1. NiTi$_2$O$_{10}$P$_2$ in P2$_1$/c: r2SCAN+U valence band effective density of states N$_v$ at 300 K 1e+20 cm⁻³, valence-band separation E$_{v1}$ − E$_{v2}$ within the VBM spin channel 0.00 eV, absolute VBM↑–VBM↓ separation 0.25 eV
2. Zn$_8$Cu$_4$Y in I4/mmm: r²SCAN interband ε$_2$ at 0.5 eV 136, interband ε$_2$ at 0.75 eV 78, interband ε$_2$ at 1 eV 43, interband ε$_2$ at 1.25 eV 25, interband ε$_2$ at 1.5 eV 20, interband ε$_2$ at 2 eV 14